La-doped antipolar orthorhombic Pbca ZrO2 with 6.25% La on the cation sites and 1.56% charge-compensating O vacancies on the O sites (epitaxially strained to the (111) plane of the polar phase at +3% biaxial strain, in its own lowest-energy orientation, single Zr30La2O63 SQS) was studied in DFT-PBEsol (remark: not checked against measurements), where its total energy minus that of the monoclinic film equals 31.9 meV per formula unit. Pca2₁ ZrO2 with 12.5% Ga on cation sites, compensated by vacancies on 3.12% of O sites (epitaxially strained to the (001) plane of the polar phase at -2% biaxial strain, in its own lowest-energy orientation, single Zr28Ga4O62 SQS) was studied in DFT (LDA) (remark: not checked against measurements), where its total energy minus that of the monoclinic film equals -0.8 meV per formula unit.